Computed values

TASK on r²SCAN geometries run on AlP (space group F-43m) doped with 7.6×10²⁰ cm⁻³ O occupying 3.12% of the P sublattice, non-SOC calculation, ordered array of charge-neutral dopants, undoped r2SCAN cell parameters, dopant point group 3m (remark: not checked against measurements) finished: scattering potential of the dopant for conduction electrons (product of cell volume and r.m.s. matrix element, wave vector change 1.15 Å⁻¹, 0.00 eV from the band edge) = 85 eV Å³
DFT (r2SCAN) run on rutile GeO₂ (P42/mnm) with Sb at 4.17% of the Ge positions and a dopant density of 1.5 × 10²¹ /cm³, periodically repeated neutral dopants, lattice constants fixed at the undoped r2SCAN values, no SOC (remark: not checked against measurements) finished: scattering potential of the dopant for conduction electrons (product of cell volume and r.m.s. matrix element, wave vector change 0.73 Å⁻¹, 1.54 eV from the band edge) = 87 eV Å³